DFT results

Q: What does r2SCAN meta-GGA give for monoclinic Ag$_4$Y$_4$O$_9$ (Cm)?
A: The cell volume per atom is 15.5 Å3/atom.

Task: estimate the r2SCAN meta-GGA result for Ba3Si4B4O17 (P1).
Answer: cell volume per atom 12.2 Å3/atom